Simulation summary

Formula & System & Functional & Remark & Reaction energy of the ligand's uptake [eV] \\
\hline
fluorinated monoclinic ZrO2(-111), with 18.0 F per nm² & reaction Zr* + DME(g) → Zr(DME)* (DME = 1,2-dimethoxyethane) at a top Zr atom (originally bonded to 6 F; already out on the surface, 6.4 Å from its lattice site), in a rebuilt form of the surface, 1.33 nm² cell & rev-vdW-DF2//r2SCAN+rVV10 & not checked against measurements; includes a rearrangement of the surface; the surface has many rebuilt forms, and lower ones may exist; the surface is metastable, as it has a lower form & -1.94 \\
α-AlF3(01-12) with one added AlF3 unit & reaction Al(OiPr)2* + F* + iPrOH(g) → Al(OiPr)3* + HF(g) at the added Al atom (originally bonded to 5 F), 1.92 nm² cell & ωB97M-V//r2SCAN+rVV10 & not checked against measurements & 0.19 \\